r2SCAN run on Zn-doped AlP (F-43m, 7.6×10²⁰ cm⁻³, 3.12% of Al sites substituted), periodic neutral impurities, r2SCAN lattice of the undoped host, spin-orbit coupling neglected (remark: the same calculation in HSE06 missed its lab check) finished: calculated doping-induced band gap change between the host-like band edges = -0.054 eV
B3LYP-D4/C-PCM run on third transition state in the aqueous cleavage of the Si-O bond of Si-OH at a corner of the cube Si8O12, whose other corners bear H (a cluster model of SiO2) by H3PO4, 3 further explicit waters, etchant at 1 mol/L, associative path; at this point: Si-O breaks finished: silicon–oxygen separation along the bond to the leaving group = 2.350 Å, imaginary-mode frequency νi (magnitude) = 118 cm^-1
r²SCAN+rVV10 run on Ta(110) slab, initially bare, with Cl surface coverage of 13.0 atoms per square nanometre, removal of one surface atom as TaCl5(g), periodic surface cell, 0.92 nm² in area (remark: not checked against measurements; an upper bound) finished: energy of removal at the most favourable site found, using surface ligands where any are needed = 2.83 eV
DD-PBE0 on HSE06 geometries run on h-BN [P63/mmc], carbon-nitrogen pair (C_B–N_B), at the measured lattice, charge 0, spin 1/2, about C1 symmetry, nucleus: B with 3 N at 1.43 to 1.44 Å, 2.42 Å from the atom with the most spin, the higher in isotropic coupling's size of 2 such finished: isotropic component of the boron-11 hyperfine interaction = 17.2 MHz, dipolar hyperfine coupling T of ¹¹B (A∥ = a_iso + 2T) = 2.77 MHz, ¹¹B quadrupolar coupling constant CQ = 3.64 MHz, net unpaired spin inside the atomic Voronoi polyhedron = 0.017 electrons